According to DFT-LDA, orthorhombic Si5C7 (Amm2, #38) (at a pressure of 1.5 GPa) (remark: doubtful) has a density of states within about 0.4 eV of the Fermi level of 0.181 states/eV per atom. According to GGA-PBE, tetragonal MnCoGa2 (I4/mmm, #139) ([001] axis strained uniaxially by -1.5%) has a density of states within about 0.4 eV of the Fermi level of 0.686 states/eV per atom and a largest spin moment on one atom of 2.623 μB. At the GGA-PBE level, Au9HgSn2 (C2) (+2% biaxial strain in the (001) plane) shows a density of states within about 0.4 eV of the Fermi level of 0.308 states/eV per atom and a mean in-plane stress, positive in tension of 1.361 GPa. At the GGA-PBE level, Co3PtSi8 (Cmmm) shows a density of states within about 0.4 eV of the Fermi level of 0.281 states/eV per atom. At the r²SCAN level, AuAg2Cu2In7 (P2) (-2% biaxial strain in the (001) plane) shows a density of states within about 0.4 eV of the Fermi level of 0.333 states/eV per atom and a mean in-plane stress, positive in tension of -1.189 GPa. According to GGA-PBE, ZrW2MoSe8 (P-6m2) has a density of states within about 0.4 eV of the Fermi level of 0.188 states/eV per atom. At the GGA-PBEsol level, tetragonal Ta3WSi4C8 (I-4m2, #119) shows a density of states within about 0.4 eV of the Fermi level of 0.533 states/eV per atom. According to DFT-LDA, orthorhombic MnFePtNi (Pmmm, #47) (+2.4% equibiaxial strain in (001)) has a density of states within about 0.4 eV of the Fermi level of 1.099 states/eV per atom, a largest spin moment on one atom of 2.813 μB, an energy relative to the unstrained cell of 12.09 meV/atom and a mean in-plane stress, positive in tension of 6.521 GPa. According to optB88-vdW, trigonal ordered AlP0.5Sb0.5 (P3m1, #156) (constrained to the Al2PAs lattice) has a density of states within about 0.4 eV of the Fermi level of 0.062 states/eV per atom. At the r²SCAN level, monoclinic Zr2Pd5Zn5 (Cm, #8) shows a density of states within about 0.4 eV of the Fermi level of 0.474 states/eV per atom. According to DFT-LDA, ScB5N6 (P3m1) (remark: doubtful) has a density of states within about 0.4 eV of the Fermi level of 0.103 states/eV per atom. At the PBE+D3(BJ) level, trigonal VReS3Se (P3m1, #156) shows a density of states within about 0.4 eV of the Fermi level of 0.692 states/eV per atom, a spin polarisation near the Fermi level of -1.09 % and a largest spin moment on one atom of 0.422 μB. According to BLYP, orthorhombic V2TaMoO8 (Cmmm, #65) has a density of states within about 0.4 eV of the Fermi level of 0.482 states/eV per atom, a spin polarisation near the Fermi level of 70.54 % and a largest spin moment on one atom of 1.508 μB. At the optB88-vdW level, orthorhombic MgGePb2N4 (Fmm2, #42) shows a density of states within about 0.4 eV of the Fermi level of 0.353 states/eV per atom and an energy relative to the I-4 order of 52.91 meV/atom. At the r²SCAN level, rhombohedral Ru2Co2NiSi10 (R3m, #160) (+3% equibiaxial strain in (0001)) shows a density of states within about 0.4 eV of the Fermi level of 0.372 states/eV per atom, an energy relative to the unstrained cell of 21.72 meV/atom and a mean in-plane stress, positive in tension of 7.647 GPa. At the DFT-LDA level, orthorhombic Ag2Nb3S6Te (Amm2, #38) shows a density of states within about 0.4 eV of the Fermi level of 0.377 states/eV per atom. According to PW91, hexagonal Tl2VCS (P-6m2, #187) (FM) has a density of states within about 0.4 eV of the Fermi level of 0.468 states/eV per atom and a spin polarisation near the Fermi level of 57.74 %. According to PW91, tetragonal Ba2La2MnO6 (I4/mmm, #139) (-1.5% [110] uniaxial strain, lateral dimensions fixed) (remark: doubtful) has a density of states within about 0.4 eV of the Fermi level of 0.196 states/eV per atom and a spin polarisation near the Fermi level of -29.74 %. According to r²SCAN, trigonal GaB5N4As2 (P3m1, #156) (at a pressure of 4 GPa) (remark: doubtful) has a density of states within about 0.4 eV of the Fermi level of 0.099 states/eV per atom. At the GGA-PBE level, orthorhombic Nb2ZrSiO8 (Pmm2, #25) (remark: doubtful) shows a density of states within about 0.4 eV of the Fermi level of 0.448 states/eV per atom. At the r²SCAN level, monoclinic CrMn2Se3 (C2/m, #12) shows a density of states within about 0.4 eV of the Fermi level of 0.341 states/eV per atom, a spin polarisation near the Fermi level of -94.48 % and a largest spin moment on one atom of 4.094 μB. At the GGA-PBEsol level, TaIr2WO8 (Cmm2) shows a density of states within about 0.4 eV of the Fermi level of 0.301 states/eV per atom. According to GGA-PBE, monoclinic MnFe3 (C2/m, #12) ([001] axis strained uniaxially by +4.5%) has a density of states within about 0.4 eV of the Fermi level of 1.211 states/eV per atom, a largest spin moment on one atom of 2.025 μB and a uniaxial stress, positive in tension of 17.12 GPa. At the GFN1-xTB (tight binding) level, monoclinic Ge3Si2C7 (Cm, #8) shows a density of states within about 0.4 eV of the Fermi level of 0.186 states/eV per atom. At the GGA-PBEsol level, orthorhombic Hf2SnNbO8 (Amm2, #38) (remark: doubtful) shows a density of states within about 0.4 eV of the Fermi level of 0.225 states/eV per atom. At the GGA-PBE level, rhombohedral Hf3Ti4N7 (R-3m, #166) (+1.6% biaxial strain in (0001), no Poisson relaxation) shows a density of states within about 0.4 eV of the Fermi level of 0.401 states/eV per atom, an energy relative to the unstrained cell of 9.744 meV/atom and a mean in-plane stress, positive in tension of 9.211 GPa. According to DFT-LDA, monoclinic ordered TiS1.75Te0.25 (Pm, #6) (+2% biaxial strain in (001), no Poisson relaxation) (remark: doubtful) has a density of states within about 0.4 eV of the Fermi level of 0.517 states/eV per atom. According to GGA-PBE, HfMo2N3 (P-3m1) has a density of states within about 0.4 eV of the Fermi level of 0.375 states/eV per atom and an energy relative to the P-6m2 order of -13.38 meV/atom. At the revTPSS level, orthorhombic TiZr2NbSi8 (Pmm2, #25) shows a density of states within about 0.4 eV of the Fermi level of 0.345 states/eV per atom. According to DFT-LDA, trigonal Ti2Pt3S2Se8 (P-3m1, #164) has a density of states within about 0.4 eV of the Fermi level of 0.346 states/eV per atom. According to PW91, monoclinic ZrVSe4 (Pc, #7) (+1.6% equibiaxial strain in (001)) has a density of states within about 0.4 eV of the Fermi level of 0.376 states/eV per atom, a spin polarisation near the Fermi level of 72.70 % and a largest spin moment on one atom of 1.264 μB. At the GGA-PBEsol level, tetragonal V2Al5 (P4/mbm, #127) ([100] axis strained uniaxially by -1%) shows a density of states within about 0.4 eV of the Fermi level of 0.592 states/eV per atom, an energy relative to the unstrained cell of 1.073 meV/atom and a uniaxial stress, positive in tension of -2.289 GPa.